DFT results

## WMoS4 in Cmm2
r2SCAN+D3(BJ) results
lattice constant a: 3.178 Å
lattice constant b: 12.53 Å
lattice constant c: 5.484 Å
density: 6.209 g/cm³
mean distance to the nearest neighbour: 2.400 Å

## ordered Mg$_{0.5}$Cd$_{0.5}$Te in Amm2, no. 38, +3% uniaxial strain parallel to [010]
LAK results
median energy of the optical transitions: 5.023 eV
energy relative to the unstrained cell: 2.115 meV/atom
uniaxial stress, positive in tension: 0.595 GPa